Simulation summary

| Compound | Theory | Remark | Forward barrier Ea,fwd, referenced to the adsorbed reactant [eV] |
|---|---|---|---|
| surface reaction Ru(CH2CHCHCH2)(CO)_ads → Ru(CH2CHCHCH2)_ads + CO_ads over Ru(0001) | optB88-vdW//rev-vdW-DF2 | the same calculation in rev-vdW-DF2 missed its lab check | 0.65 |
| CCHCHCHCC(ads) → CCCHCHCC(ads) + H(ads) on the Mo(321) surface | r2SCAN+rVV10//rev-vdW-DF2 | the same calculation in rev-vdW-DF2 missed its lab check | 1.01 |